First-principles data

* rhombohedral BaTiO3 (#160), manganese-on-titanium substitution: r2SCAN shortest Mn–O separation, defect charge +2 1.72 Å, Δr(Mn) from the lattice site, q = +2 0.13 Å, shortest Mn–O separation, defect charge -2 2.11 Å, Δr(Mn) from the lattice site, q = -2 0.08 Å
* LiNbO3-type LiTaO3, manganese-on-lithium substitution: r2SCAN (remark: this charge state isn't settled) shortest Mn–O separation, defect charge +3 1.91 Å, Δr(Mn) from the lattice site, q = +3 0.27 Å, shortest Mn–O separation, defect charge +2 1.93 Å, Δr(Mn) from the lattice site, q = +2 0.17 Å, shortest Mn–O separation, defect charge +1 2.06 Å, Δr(Mn) from the lattice site, q = +1 0.06 Å